{"formula": "clean m-ZrO2(-111)", "case": "surface Zr atom (bonded to 6 O, and to N of the adsorbate; 1.3 Å below the adsorbate-free surface's top heavy atom) beside intact adsorbed SiH2(NEt2)2, coverage = 0.75/nm2", "xc": "HSE06 ΔSCF on r2SCAN+rVV10 geometries", "remark": "its lab check passed, but had no case like this; less sure for a transition metal in a compound", "core-level Zr 3d5/2 binding-energy shift (relative to the substrate's own line) [eV]": 0.20}